DFT results

a single Cu adatom at a B step (with a triangular microfacet), with Ag in every second site of its edge, of Cu(111) was studied in r2SCAN+rVV10 (remark: this method missed its lab check on metal adatoms; the added element's arrangement is assumed; one such structure, met by chance), where its E_ads (free-atom reference) after it has entered or rearranged the surface equals -4.125 eV.